compound, functional, shortest distance across [Å], interface dipole [eV]
Fe3Si(111) [Fm-3m]/BaF2(111) [Fm-3m], r2SCAN+rVV10, 1.92, 1.71